{"formula": "Sn4AlPd2", "sg": "R-3m", "xc": "r2SCAN meta-GGA", "ε2 at 0.5 eV excluding the intraband (Drude) term": 75, "ε2 at 0.75 eV excluding the intraband (Drude) term": 82, "ε2 at 1 eV excluding the intraband (Drude) term": 45, "ε2 at 1.25 eV excluding the intraband (Drude) term": 35, "ε2 at 1.5 eV excluding the intraband (Drude) term": 30, "ε2 at 2 eV excluding the intraband (Drude) term": 35}
{"formula": "ScMg3Pd12", "sg": "P4/mmm", "xc": "r2SCAN meta-GGA", "ε2 at 3 eV excluding the intraband (Drude) term": 11, "ε2 at 5 eV excluding the intraband (Drude) term": 5.2}
{"formula": "LaZn3Si2", "sg": "C2/m", "xc": "r2SCAN meta-GGA", "ε2 at 3 eV excluding the intraband (Drude) term": 21, "ε2 at 5 eV excluding the intraband (Drude) term": 7.5}
{"formula": "La10Sb3Te3", "sg": "P-62m", "xc": "r²SCAN+rVV10", "ε2 at 3 eV excluding the intraband (Drude) term": 9.1, "ε2 at 5 eV excluding the intraband (Drude) term": 8.6}
{"formula": "Au5Pd3", "sg": "Cmmm", "xc": "r2SCAN meta-GGA", "ε2 at 0.5 eV excluding the intraband (Drude) term": 16, "ε2 at 0.75 eV excluding the intraband (Drude) term": 19, "ε2 at 1 eV excluding the intraband (Drude) term": 22, "ε2 at 1.25 eV excluding the intraband (Drude) term": 21, "ε2 at 1.5 eV excluding the intraband (Drude) term": 19, "ε2 at 2 eV excluding the intraband (Drude) term": 15}
{"formula": "Au4Hf3Ge2", "sg": "P-62m", "xc": "r2SCAN meta-GGA", "ε2 at 3 eV excluding the intraband (Drude) term": 22, "ε2 at 5 eV excluding the intraband (Drude) term": 10}
{"formula": "Ca2LaCBi", "sg": "P4/mmm", "xc": "r²SCAN+rVV10", "ε2 at 0.5 eV excluding the intraband (Drude) term": 2.3, "ε2 at 0.75 eV excluding the intraband (Drude) term": 4.9, "ε2 at 1 eV excluding the intraband (Drude) term": 7.3, "ε2 at 1.25 eV excluding the intraband (Drude) term": 7.3, "ε2 at 1.5 eV excluding the intraband (Drude) term": 6.3, "ε2 at 2 eV excluding the intraband (Drude) term": 7.6}
{"formula": "MgRh3In2", "sg": "Cmmm", "xc": "r2SCAN meta-GGA", "ε2 at 3 eV excluding the intraband (Drude) term": 10, "ε2 at 5 eV excluding the intraband (Drude) term": 8.4}
{"formula": "AlB2-type VB2", "sg": "P6/mmm", "xc": "r2SCAN meta-GGA", "ε2 at 0.5 eV excluding the intraband (Drude) term": 12, "ε2 at 0.75 eV excluding the intraband (Drude) term": 21, "ε2 at 1 eV excluding the intraband (Drude) term": 56, "ε2 at 1.25 eV excluding the intraband (Drude) term": 46, "ε2 at 1.5 eV excluding the intraband (Drude) term": 32, "ε2 at 2 eV excluding the intraband (Drude) term": 14}
{"formula": "Sr2Au4Ga3Bi", "sg": "P-4m2", "xc": "r2SCAN meta-GGA", "ε2 at 3 eV excluding the intraband (Drude) term": 9.6, "ε2 at 5 eV excluding the intraband (Drude) term": 6.0}
{"formula": "Ga8Pd3Mg3", "sg": "Immm", "xc": "r2SCAN meta-GGA", "ε2 at 0.5 eV excluding the intraband (Drude) term": 80, "ε2 at 0.75 eV excluding the intraband (Drude) term": 59, "ε2 at 1 eV excluding the intraband (Drude) term": 41, "ε2 at 1.25 eV excluding the intraband (Drude) term": 31, "ε2 at 1.5 eV excluding the intraband (Drude) term": 29, "ε2 at 2 eV excluding the intraband (Drude) term": 27}
{"formula": "Al4AuIrY2", "sg": "Amm2", "xc": "r2SCAN meta-GGA", "ε2 at 3 eV excluding the intraband (Drude) term": 12, "ε2 at 5 eV excluding the intraband (Drude) term": 9.2}
{"formula": "Pd3Ca4", "sg": "C2/m", "xc": "r2SCAN meta-GGA", "ε2 at 3 eV excluding the intraband (Drude) term": 5.2, "ε2 at 5 eV excluding the intraband (Drude) term": 3.8}
{"formula": "Sr5Pt2In", "sg": "I4/mcm", "xc": "r2SCAN meta-GGA", "ε2 at 0.5 eV excluding the intraband (Drude) term": 48, "ε2 at 0.75 eV excluding the intraband (Drude) term": 31, "ε2 at 1 eV excluding the intraband (Drude) term": 21, "ε2 at 1.25 eV excluding the intraband (Drude) term": 21, "ε2 at 1.5 eV excluding the intraband (Drude) term": 20, "ε2 at 2 eV excluding the intraband (Drude) term": 14}
{"formula": "GaIn3Ag4Sr2", "sg": "P-4m2", "xc": "r2SCAN meta-GGA", "ε2 at 3 eV excluding the intraband (Drude) term": 3.7, "ε2 at 5 eV excluding the intraband (Drude) term": 4.2}
{"formula": "Rh2InTe3", "sg": "P-3m1", "xc": "r2SCAN meta-GGA", "ε2 at 3 eV excluding the intraband (Drude) term": 12, "ε2 at 5 eV excluding the intraband (Drude) term": 6.8}
{"formula": "Mg2Ni3IrSi4", "sg": "P-4m2", "xc": "r2SCAN meta-GGA", "ε2 at 3 eV excluding the intraband (Drude) term": 11, "ε2 at 5 eV excluding the intraband (Drude) term": 7.3}
{"formula": "ZrLaS3", "sg": "Cmcm", "xc": "r2SCAN meta-GGA", "ε2 at 0.5 eV excluding the intraband (Drude) term": 2.1, "ε2 at 0.75 eV excluding the intraband (Drude) term": 3.9, "ε2 at 1 eV excluding the intraband (Drude) term": 4.6, "ε2 at 1.25 eV excluding the intraband (Drude) term": 5.3, "ε2 at 1.5 eV excluding the intraband (Drude) term": 7.1, "ε2 at 2 eV excluding the intraband (Drude) term": 3.0}
{"formula": "Ta3Al", "sg": "Cmcm", "xc": "r2SCAN meta-GGA", "ε2 at 3 eV excluding the intraband (Drude) term": 18, "ε2 at 5 eV excluding the intraband (Drude) term": 12}
{"formula": "Sn4MoTi", "sg": "I4/mcm", "xc": "r2SCAN meta-GGA", "ε2 at 0.5 eV excluding the intraband (Drude) term": 28, "ε2 at 0.75 eV excluding the intraband (Drude) term": 40, "ε2 at 1 eV excluding the intraband (Drude) term": 45, "ε2 at 1.25 eV excluding the intraband (Drude) term": 35, "ε2 at 1.5 eV excluding the intraband (Drude) term": 26, "ε2 at 2 eV excluding the intraband (Drude) term": 21}
{"formula": "Sc2YGeC", "sg": "P4/mmm", "xc": "r2SCAN meta-GGA", "ε2 at 3 eV excluding the intraband (Drude) term": 15, "ε2 at 5 eV excluding the intraband (Drude) term": 7.4}
{"formula": "AgCu10Ca", "sg": "Pmmm", "xc": "r2SCAN meta-GGA", "ε2 at 0.5 eV excluding the intraband (Drude) term": 100, "ε2 at 0.75 eV excluding the intraband (Drude) term": 33, "ε2 at 1 eV excluding the intraband (Drude) term": 21, "ε2 at 1.25 eV excluding the intraband (Drude) term": 21, "ε2 at 1.5 eV excluding the intraband (Drude) term": 20, "ε2 at 2 eV excluding the intraband (Drude) term": 13}
{"formula": "La4AsSe3", "sg": "Pm-3m", "xc": "r²SCAN+rVV10", "ε2 at 0.5 eV excluding the intraband (Drude) term": 8.5, "ε2 at 0.75 eV excluding the intraband (Drude) term": 2.0, "ε2 at 1 eV excluding the intraband (Drude) term": 1.5, "ε2 at 1.25 eV excluding the intraband (Drude) term": 1.1, "ε2 at 1.5 eV excluding the intraband (Drude) term": 1.4, "ε2 at 2 eV excluding the intraband (Drude) term": 2.3}
{"formula": "PdNiCo2N", "sg": "P4/mmm", "xc": "r2SCAN meta-GGA", "ε2 at 0.5 eV excluding the intraband (Drude) term": 55, "ε2 at 0.75 eV excluding the intraband (Drude) term": 37, "ε2 at 1 eV excluding the intraband (Drude) term": 32, "ε2 at 1.25 eV excluding the intraband (Drude) term": 31, "ε2 at 1.5 eV excluding the intraband (Drude) term": 28, "ε2 at 2 eV excluding the intraband (Drude) term": 21}